Computed values

Q: What does DFT-r2SCAN give for Y2MnInC (space group P4/mmm)?
A: The mean Bader effective charge Q<sub>B</sub> of Y is 1.63 e, the mean Bader effective charge Q<sub>B</sub> of Mn is 0.41 e, the mean Bader effective charge Q<sub>B</sub> of In is -1.61 e and the mean Bader effective charge Q<sub>B</sub> of C is -2.06 e.

Q: What does DFT-r2SCAN give for Y8ZnAl2 (space group C2/m)?
A: The elastic modulus c<sub>46</sub> is 1.0 GPa.

Task: estimate the DFT-HSE06 result for Na<sub>2</sub>Mn(CO<sub>3</sub>)(PO<sub>4</sub>) (space group P2<sub>1</sub>/m).
Answer: theoretical smallest direct gap 2.68 eV

Q: What does DFT-r2SCAN give for Pr<sub>5</sub>Ru<sub>3</sub>Al<sub>2</sub> (space group I2<sub>1</sub>3)?
A: The reflectivity for light of wavelength 450 nm is 56 %, the reflectivity for light of wavelength 550 nm is 58 %, the reflectivity for light of wavelength 633 nm is 55 % and the reflectivity for light of wavelength 650 nm is 55 %.